Computed values

Task: estimate the CCSD(T)//ωB97X-D3(BJ) result for SiHCl₃ + CH₃SH → SiCl₃SCH₃ + H₂ (gas-phase protonolysis) (remark: the same calculation in ωB97M-V missed its lab check on activation energies).
Answer: ΔH‡ (298 K, singlet path, vs. separated reactants) 191.1 kJ/mol

Task: estimate the PBE0-D3(BJ)//ωB97X-D3(BJ) result for Al(CH₃)ClI + HI → AlClI₂ + CH₄ (gas-phase protonolysis) (remark: the same calculation in ωB97M-V missed its lab check on activation energies).
Answer: ΔH‡ (298 K, singlet path, vs. separated reactants) 5.0 kJ/mol